DFT results

Formula & Symmetry & Case & Functional & Remark & Result \\
\hline
Ba2FeSnO6 & P4/mmm & -2.25% uniaxial strain along [001], other dimensions held & PBEsol & - & ⟨d$_{NN}$⟩ 2.110 Å; shortest Sn nearest-neighbour distance 2.026 Å; distance from Sn to its farthest first-shell neighbor 2.068 Å \\
H4MnO2Br2 & C2/m & +3% uniaxial strain along [010], other dimensions held & r²SCAN & not the ground state & ⟨d$_{NN}$⟩ 1.430 Å; shortest O nearest-neighbour distance 0.975 Å; distance from O to its farthest first-shell neighbor 0.975 Å \\
Cd$_4$S$_2$SeTe & Cm & +3% [010] uniaxial strain, lateral dimensions fixed & PBEsol & - & ⟨d$_{NN}$⟩ 2.608 Å; shortest Cd nearest-neighbour distance 2.561 Å; distance from Cd to its farthest first-shell neighbor 2.791 Å \\
NbCrN$_2$ & P4/mmm & +3% [100] uniaxial strain, lateral dimensions fixed & PBEsol & - & ⟨d$_{NN}$⟩ 2.113 Å; shortest Nb nearest-neighbour distance 2.113 Å; distance from Nb to its farthest first-shell neighbor 2.171 Å \\
Zr2TaMoSi4 & Pmm2 & on the lattice of Ti2TaMoSi4 & PBEsol & - & ⟨d$_{NN}$⟩ 2.580 Å; average nearest-neighbor distance at the 12-coordinate Zr site 2.776 Å \\
GaBAs$_2$ & R3m & +3% biaxial strain parallel to (0001), zero out-of-plane strain & PBEsol & - & ⟨d$_{NN}$⟩ 2.209 Å; shortest Ga nearest-neighbour distance 2.398 Å; distance from Ga to its farthest first-shell neighbor 2.475 Å \\
Cu3Ga3Se2STe3 & - & sheet & PBEsol & - & ⟨d$_{NN}$⟩ 2.421 Å; thickness between the outermost atoms 5.543 Å; a 6.352 Å; average nearest-neighbor distance at the 4-coordinate Cu site 2.482 Å \\
SnSeTe & - & 2D slab & PBE & - & ⟨d$_{NN}$⟩ 2.898 Å; thickness between the outermost atoms 4.087 Å; a 3.733 Å; average nearest-neighbor distance at the 6-coordinate Sn site 2.982 Å \\
SnCuPF & P4/mmm & +4.5% shear strain between [001] and [100] & PBE & - & ⟨d$_{NN}$⟩ 2.264 Å; shortest Sn nearest-neighbour distance 2.264 Å; distance from Sn to its farthest first-shell neighbor 2.264 Å \\
silica & Ima2 & +1.5% [100] uniaxial strain, lateral dimensions fixed & PBEsol & - & ⟨d$_{NN}$⟩ 1.617 Å; shortest O nearest-neighbour distance 1.612 Å; distance from O to its farthest first-shell neighbor 1.627 Å \\
V2N & P-31m & on the lattice of Nb2N & PBEsol & - & ⟨d$_{NN}$⟩ 2.121 Å; average nearest-neighbor distance at the 3-coordinate V site 2.130 Å \\
CaSnSe2 & R-3m & +2.25% biaxial strain in the (11-20) plane, other dimensions held & PBE & - & ⟨d$_{NN}$⟩ 3.043 Å; shortest Ca nearest-neighbour distance 3.027 Å; distance from Ca to its farthest first-shell neighbor 3.064 Å \\
ZrV$_2$ & Fd-3m & at the lattice parameters of ZrFe$_2$ & PBEsol & - & ⟨d$_{NN}$⟩ 2.588 Å; average nearest-neighbor distance at the 6-coordinate V site 2.447 Å \\
GeSi$_2$ & P-3m1 & +2.4% [1-100] uniaxial strain, lateral dimensions fixed & PBEsol & - & ⟨d$_{NN}$⟩ 2.374 Å; shortest Ge nearest-neighbour distance 2.404 Å; distance from Ge to its farthest first-shell neighbor 2.465 Å \\
In$_3$GaAsSb$_3$ & Pmm2 & under +1.8% shear between [100] and [010] & r²SCAN & - & ⟨d$_{NN}$⟩ 2.721 Å; shortest Sb nearest-neighbour distance 2.684 Å; distance from Sb to its farthest first-shell neighbor 2.814 Å \\
KBe$_2$BO$_3$F$_2$ & R32 & +1.6% [11-20] uniaxial strain, lateral dimensions fixed & PBEsol & - & ⟨d$_{NN}$⟩ 1.600 Å; shortest B nearest-neighbour distance 1.378 Å; distance from B to its farthest first-shell neighbor 1.381 Å \\